Calculated properties

When the band of the bend of OH bonded to Si (mixed with the Si-O stretch of OH bonded to Si; motion of the slab's own bonds; the higher in wavenumber of 2 such; one mode per cell) at the reacting site before the step O-SiMe3* + [AlMe2(OiPr)]2 → O-Al2Me3(OiPr)2* + SiMe4 (earlier: SiMe3(NMe2) binds at O-H and loses NMe2 as HNMe2) on α-cristobalite SiO2(101) with 4.9 single silanols per nm² (1.6 nm² cell) is calculated with rev-vdW-DF2 (remark: not checked against measurements), the integrated IR absorption intensity per cell, polarised along the surface normal is 5.3 km/mol.